single manganese adatom at an A-type step, with its square microfacet, on Ag(111); transition-state theory on RPBE with r²SCAN+rVV10's prefactor (remark: the same calculation in r2SCAN+rVV10 missed its lab check on barriers; the adatom is metastable, as it's lower once it enters or rearranges the surface; the prefactor is assumed, and may be tenfold off; only a scale, as the barrier is under 3 kT); rate per path of descending the step by exchange (250 °C): 1.2e+11 s⁻¹; rate per path of descending the step by exchange (400 °C): 2.2e+11 s⁻¹
GaN(10-10) (one NH2 per top Ga, one H per top N) after HCl adsorption of 1.0 nm⁻², 0.99 nm^2 surface supercell; HSE06//r²SCAN+rVV10; shift of the vacuum level from the unmodified surface (against the potential deep in the slab): 0.83 eV
aqueous cleavage of the Ge-Ge bond of Ge(OH)-Ge at a corner of a ten-atom cage cut from germanium and capped with H, as on a (111) face (a cluster model of germanium) by F⁻, direct reaction in 1 M etchant without forming an adduct, 3 extra explicit solvent waters; LC-ωPBE-D3(BJ)/SMD//B3LYP-D4 (remark: this method missed its lab check; no saddle was found, so a constrained structure stands in for it); Gibbs energy of the first transition state relative to the separated reactants (Ge-F forms and Ge-Ge breaks, 25 °C): 140.2 kJ/mol
a-Ga-Zn-O (cation ratio Ga:Zn = 2:1), Ga atom (bonded to 4 O at 1.79 to 1.90 Å), melt-quench model no. 4, without defects; HSE06 on r²SCAN geometries (remark: such values missed their lab check; a learned potential made the glass); quadrupole coupling C_Q of ⁷¹Ga: -24.4 MHz
amorphous Ga-Zn oxide (Ga:Zn = 1:2), Zn atom (with a share of the trapped electrons; neighbours O at 1.95, 1.95 and 2.02 Å; nearest metal Ga at 2.51 Å; 1.42 Å from the defect) at an O vacancy (charge 0; the missing O was bonded to 1 Ga and 3 Zn; nearest metals Zn at 1.4 Å, Ga at 1.7 Å, Zn at 1.9 Å, Zn at 2.4 Å and Zn at 3.4 Å); r²SCAN (remark: a learned potential made the glass); gain of s electrons in the atom's sphere (relative to the same atom without the defect): 0.05
oxygen interstitial close to the amorphous La2O3/amorphous SiO2 interface, site in a-La2O3 at 1.8 Å from interface no. 1, coordinated by 4 La in the +2 state and by 4 La in the -2 state; TASK (remark: one site in one model; includes a wider rearrangement of the stack; the defect moves or rebonds away from this site; not converged with the cell's size; the same calculation in HSE06 missed its lab check); transition level above valence band of amorphous La2O3 (0/-2): 0.89 eV
bilayer of BiTeBr (Br-Bi-Te from the bottom) on BiTeBr (Te-Bi-Br from the bottom) in AbC AcB stacking, stacking sequence read from the bottom up, capital letters denote anions; r²SCAN+rVV10 (remark: not checked against measurements); interlayer spacing between the facing atomic planes: 2.984 Å; electrostatic potential step (vacuum above minus below): -17.0 mV; interlayer shear mode of rigid layers: 12.0 cm-1; interlayer breathing mode of rigid layers: 21.6 cm-1; mean electrostatic potential at the upper layer's atoms minus the lower's: -17.8 mV; electron transfer from the lower layer to the upper: 0.33 ×10¹² cm⁻²
slab of hexagonal wurtzite AlN(0001) in contact on both sides with the (0001) surface of short-circuited ruthenium electrodes, 8 cation planes thick, hcp Ru strained to fit the film, abrupt single-domain model, with 2/3 N added for each outermost cation at its top interface, polarized away from the top interface; r²SCAN+rVV10 (remark: not checked against measurements); out-of-plane zero-field polarization of the structure in the film's middle (counted from the layered hexagonal structure): 138.7 μC/cm²; electric displacement field in the film's middle: 141.8 μC/cm²; out-of-plane strain in the film's middle (relative to the bulk at the same in-plane lattice): 0.4 %; mean out-of-plane polar cation-anion offset in the bulk: 0.59 Å
alpha-aluminum(III) oxide in R-3c, no. 167, complex formed by a substitutional germanium impurity at the aluminum site and a substitutional zinc impurity at the aluminum site, charge-state-specific ground-state geometry; HSE06 (remark: the supercell may bias an open shell's anisotropy; not checked against measurements); lowest principal value of the elastic dipole (positive if it expands the crystal) (charge +1, Fermi level at the valence band top): 5.2 eV; middle principal value of the elastic dipole (positive if it expands the crystal) (charge +1, Fermi level at the valence band top): 8.3 eV; highest principal value of the elastic dipole (positive if it expands the crystal) (charge +1, Fermi level at the valence band top): 14.6 eV
gaseous WClBr4, name: tetrabromochlorotungsten; CCSD(T)//ωB97X-D3(BJ) (remark: not checked against measurements); vertical ionization energy: 8.36 eV; adiabatic ionization energy: 8.32 eV; vertical electron affinity: 3.26 eV; adiabatic electron affinity: 3.56 eV; anion vertical detachment energy: 3.60 eV
isolated Mo adatom on Ta(110) whose top layer contains Ge at a fraction of 1/4; PBEsol (remark: not checked against measurements; the adatom is metastable, as it's lower once it enters or rearranges the surface; it may sink or react before it hops; probably depends on the cell's size; the clean slab's structure differs between functionals; the added element's arrangement is assumed); hopping diffusion barrier in the easiest direction: 1.560 eV
silicon-doped diamond (Fd-3m, 1.56% of C sites substituted, 2.8×10²¹ cm⁻³), periodic neutral impurities, r2SCAN lattice of the undoped host, spin-orbit coupling neglected; LAK on r²SCAN geometries (remark: not checked against measurements); shift on doping of the lowest level into which the conduction band edge splits: -0.110 eV; spectral weight of the lowest level into which the conduction band edge splits: 52 %; shift on doping of the second-lowest level into which the conduction band edge splits: 0.028 eV; spectral weight of the second-lowest level into which the conduction band edge splits: 45 %
rhodium aluminide in Pm-3m, no. 221, vacancy-assisted platinum migration, substitutional on the Rh site, paired with V_Rh; r²SCAN; Bader charge of Pt (at the transition state): -2.56 e; magnetic moment of Pt (at the transition state): 0 μB; relaxation volume (at the transition state): 4.5 Å³; shortest Pt-Al distance (at the transition state): 2.57 Å; shortest Pt-Rh distance (at the transition state): 2.95 Å
the gas-phase reaction GeCl3(OAc) → GeCl3 + OAc; a collision-limit estimate on CCSD(T)//PBE0-D3(BJ) (remark: not checked against measurements; the program warned about an electronic state); log10 of an upper bound on the high-pressure rate constant in s⁻¹ (200 °C): -22.4; log10 of an upper bound on the high-pressure rate constant in s⁻¹ (300 °C): -15.1; log10 of an upper bound on the high-pressure rate constant in s⁻¹ (400 °C): -9.9
germanium in Fd-3m, no. 227, Mn dopant on the Ge lattice site at the Shockley partial with 90° between its line and Burgers vector, Burgers vector 1/6⟨112⟩, line along ⟨110⟩, glide plane (111), core structure: glide set, with the single-period reconstruction, one defect per 16.1 Å of line; r²SCAN (remark: this method missed its lab check in Si; the clean core has a lower form, which was corrected for); binding energy to the dislocation (positive if they attract, Fermi level 0.02 eV above the valence band): 1.06 eV; binding energy to the dislocation (positive if they attract, Fermi level 0.25 eV above the valence band): 1.09 eV
4H-SiC in P63mc, Hg on Si's site, 4H polytype, charge -1, spin 1/2, on the hexagonal site of Si, about C1 symmetry, nucleus: C with 4 Si at 1.87 to 1.89 Å, 6.41 Å from the atom with the most spin; HSE06; isotropic ¹³C hyperfine coupling a: 9.17 MHz; axial ¹³C hyperfine coupling b (A∥ = a + 2b): 6.14 MHz; net spin on the atom (in its Voronoi cell): 0.052 electrons; net s spin on the atom (in its PAW sphere): 0.002 electrons; net p spin on the atom (in its PAW sphere): 0.033 electrons
bixbyite In2O3 in Ia-3, vacancy of In next to a vacancy of O, on the In site with 6 O neighbours at a mean 2.19 Å, net spin 1 μB at charge +2 and 0 μB at charge +1; HISS (remark: one charge is never the lowest (negative U); this method missed its lab check); transition level above valence band (+2/+1): 2.10 eV; transition level below conduction band (+2/+1): 1.45 eV
Si2Cl6/β-Si3N4(0001) adsorption system, bare surface, not dissociated, surface concentration 0.67E14 cm-2; r²SCAN+rVV10 (remark: partly dissociated, with a bond stretched by over 18%; the surface is metastable, as it has a lower form; at best metastable, as a reacted form is lower in r2SCAN+rVV10); shortest bond from adsorbate Cl to surface Si: 2.08 Å; shortest bond from adsorbate Si to surface N: 1.75 Å; largest change in Si-Cl bond length on adsorption: 0.451 Å; largest change in Si-Si bond length on adsorption: 0.090 Å
fourth intermediate in the aqueous cleavage of the Si-O bond of SiF3-OGa(OH)2(H2O) (a cluster model of a silicate of Ga) by HF, 3 further explicit waters, etchant at 1 mol/L, associative path; at this point: adduct; ωB97M-V/SMD//B3LYP-D4; Si-O Wiberg bond order (bond to the leaving group): 0.43; intrinsic atomic orbital charge on the central Si: 1.97 e; intrinsic atomic orbital charge on the leaving O: -0.82 e
antipolar orthorhombic (Pbca) HfO2 with Y on 12.5% of the cation sites and compensating vacancies on 3.12% of the O sites, with the dopants clustered on neighbouring sites, stress-free, Hf28Y4O62 cell; LDA (remark: not checked against measurements); calculated band gap (counting any defect levels): 3.96 eV
reaction 1/2 Pt(s) + PtF6(g) → 3/2 PtF4(s); rev-vdW-DF2 (remark: this method missed its lab check, putting depositions too far uphill); electronic reaction energy: -2.08 eV; reaction free energy with each gas at 1 bar (200 °C): -0.97 eV; reaction free energy with each gas at 1 bar (300 °C): -0.75 eV; reaction free energy with each gas at 1 bar (400 °C): -0.54 eV
rutile tin(IV) oxide in P42/mnm, no. 136, substitutional bismuth impurity at the tin site, total magnetic moment 0 μB for q = +1 and 1 μB for q = 0; DD-r²SCAN (remark: from an extrapolated curve; such barriers missed their lab check, and real ones can be far lower); classical capture barrier from the configuration-coordinate curves (electron capture at charge +1): 0.00 eV; Marcus capture barrier (electron capture at charge +1): 0.00 eV; Marcus capture barrier (hole capture at charge 0): 0.88 eV
interstitial H in amorphous In-Zn oxide (In:Zn = 1:3), Fermi level at the conduction band minimum, against ½H2; HISS (remark: a learned potential made the glass; not checked against measurements); standard deviation over sites of the formation energy (charge +1): 0.24 eV
In-Ga-Zn oxide (amorphous, 1:2:1 metal atomic ratio), O atom (of those within 4 Å) whose 1s level changes most at interstitial H (charge -1); LAK on r²SCAN geometries (remark: such values missed their lab check; a learned potential made the glass; most sites include a lasting rearrangement of the glass; most sites probably have a lower form); size of the quadrupole coupling C_Q of ¹⁷O (mean over the 4 sites where it's bonded to 1 In, 2 Ga and 1 Zn): 2.74 MHz; size of the quadrupole coupling C_Q of ¹⁷O (mean over the 3 sites where it's bonded to 1 In, 1 Ga and 1 Zn): 4.57 MHz
a-In-Ga-O (cation ratio In:Ga = 1:2), Ga atom (bonded to 5 O; 3.30 Å from the defect) at an O vacancy (charge +2; the missing O was bonded to 3 Ga; nearest metals Ga at 2.1 Å, Ga at 2.4 Å, Ga at 2.5 Å, In at 3.2 Å and Ga at 3.3 Å); HSE06 on r²SCAN geometries (remark: such values missed their lab check; a learned potential made the glass); quadrupole coupling C_Q of ⁷¹Ga: 16.0 MHz
reaction SiF* → F* + Si* on Si-terminated tetragonal WSi2(112) precovered with 16.9 Si per nm², cell cross-section 1.24 nm^2; rev-vdW-DF2 (remark: the layer has a lower arrangement that the search missed; the surface itself rearranges; counts from the reactant's rearranged layer); F-Si distance in the transition state (breaking bond): 2.31 Å; magnitude of the transition state's imaginary frequency (rigid slab): 171 cm-1; net Bader charge on the adsorbate in the transition state: -0.78 e; zero-point correction to the forward barrier: -0.03 eV
magnesium monoxide, complex formed by a substitutional fluorine impurity at the oxygen site and a substitutional fluorine impurity at the oxygen site, charge +1, spin 1/2, about D2h symmetry, nucleus: Mg with 4 O at 2.02 to 2.09 Å, with the most spin, mean of 2 alike; HSE06 (remark: this charge is never the stable one; the isotropic part lacks core polarization); principal ²⁵Mg hyperfine value (smallest in size): -75.4 MHz; principal ²⁵Mg hyperfine value (middle in size): -75.5 MHz; principal ²⁵Mg hyperfine value (largest in size): -82.2 MHz
interstitial O in amorphous In-Ga-Zn-O with an In:Ga:Zn atomic ratio of 1:1:4, site hosting a peroxo group at defect charge 0, one O having Zn and In neighbors at 2.00 and 2.20 Å respectively, its partner two Zn at 1.97 and 1.99 Å; r²SCAN (remark: a learned potential made the glass; not checked against measurements, and a related check on crystals missed; one site in one model; includes a lasting rearrangement of the glass); transition level above valence band (0/-2): 0.46 eV
gaseous Ge(OH)(OiPr), name: hydroxo(isopropoxo)germanium; binary-encounter-Bethe (BEB) theory on Hartree-Fock orbitals with an ωB97M-V threshold (remark: this method missed its lab check); peak total electron-impact ionization cross section: 13.9 Å²
Mg/Si co-substituted wurtzite GaN with cation-site fractions of 16.7% Mg and 16.7% Si, (0001) layer under equibiaxial strain of 0%, one Ga32Mg8Si8N48 special quasi-random cell, domain-wall-free polarity inversion through the h-BN-like layered structure; PBEsol (remark: not checked against measurements); switching barrier: 498.3 meV per formula unit; energy of the reversed state relative to the start, with the dopants left in place: 2.6 meV per formula unit; spontaneous polarization (half the charge switched along c): 134.0 μC/cm²
indium gallium zinc oxide in P2/m, no. 10, complex formed by a substitutional lithium impurity at the zinc site and interstitial fluorine, Ga and Zn ordered in rows, charge +1, spin 3/2, about C1 symmetry, nucleus: O with 1 Ga at 1.89 Å and 2 Zn at 2.00 to 2.02 Å, 5.77 Å from the atom with the most spin; HSE06; isotropic ¹⁷O hyperfine coupling a: -20.0 MHz; axial ¹⁷O hyperfine coupling b (A∥ = a + 2b): -26.2 MHz; quadrupole coupling eQVzz/h of ¹⁷O: -6.72 MHz; field-gradient asymmetry η: 0.21; net spin on the atom (in its Voronoi cell): 0.476 electrons; net s spin on the atom (in its PAW sphere): 0.011 electrons
In-Ga-Zn oxide (amorphous, 1:4:1 metal atomic ratio), O atom (bonded to 3 Ga; 3.07 Å from the defect) at an O vacancy (charge +2; the missing O was bonded to 1 In and 2 Ga; nearest metals Ga at 2.1 Å, In at 2.1 Å, Ga at 2.6 Å, Ga at 3.0 Å and In at 3.5 Å); r²SCAN (remark: not checked against measurements; a learned potential made the glass; without the cell's charged background, about 0.2 eV higher per unit of positive charge; with the core hole its sign may differ); initial-state O 1s binding-energy shift (relative to its element's mean in the defect-free film): 0.80 eV; initial-state O 1s binding-energy shift (relative to the same atom without the defect): 0.40 eV